Simulation summary

| Crystal | Space group | Case | Functional | Remark | Result |
|---|---|---|---|---|---|
| W3MoS5Se3 | Cm | neutral vacancy on the S sublattice (site 5 of 5), relative to the pure elements, supercell of 24 atoms | PET-OMat-S+D3(BJ) (machine-learned potential) | - | E_f 3.62 eV |
| MAX-phase Ti2CGe | - | Al on the Ge site, Al doping level: 12.5% | r²SCAN | - | DOS near E_F (about ±0.4 eV) 0.384 states/eV per atom |
| NiAg | Pm-3m | (110) surface, 12.7 Å film | PBEsol | - | E_surf 1.45 J/m² |
| KAgBr2(10-10) surface | P-3m1 | 11.0 Å slab | PBE+D3 | - | computed E_g 2.16 eV |
| ScInGaN3(11-20) surface | P3m1 | 6.3 Å slab | RPBE | doubtful: it includes the strain energy of another functional's geometry | E_surf 1.57 J/m² |
| ordered Sn0.5Ge0.5Se | - | nanosheet | PBEsol | doubtful | CBM depth below vacuum 3.34 eV |
| TaWC | P3m1 | - | PBE | - | a-axis lattice constant 3.101 angstrom; c lattice constant 4.781 angstrom |
| GeBiSbTe4 | R3m | - | rev-vdW-DF2 | - | volume per atom 31.8 Å3/atom |
| SiO2 | P1 | B on the Si site (site 1 of 4), sublattice concentration 1/8 | WC | doubtful: it includes the strain energy of another functional's geometry | ΔE_sub 3.19 eV |
| ordered Ga0.5Al0.5Sb | P3m1 | neutral Ga antisite on the Sb site (next to 3 Al and 1 Ga), relative to the pure elements, supercell of 36 atoms | PBEsol | doubtful | E_f 1.47 eV |
| PtCuAl2 | P4/mmm | - | PBEsol | - | a-axis lattice constant 4.078 angstrom; c lattice constant 3.288 angstrom |
| ordered Rb0.5K0.5Ba3 | P-6m2 | - | LDA | - | volume per atom 51.4 Å3/atom |
| ordered Zr0.25Ti0.75Si | Pm | - | r²SCAN | doubtful: it includes the strain energy of another functional's geometry | heat of formation -0.82 eV atom⁻¹ |
| AuCuIn2O4(010) surface | C2/m | 5.0 Å slab | PBE+D3(BJ) | - | CBM depth below vacuum 4.39 eV |
| Cu3Ni | Pm-3m | - | PW91 | - | DOS near E_F (about ±0.4 eV) 0.540 states/eV per atom |
| Ga2Al2As3P | Pm | - | MACE-MPA-0 (machine-learned potential) | - | heat of formation -0.44 eV atom⁻¹ |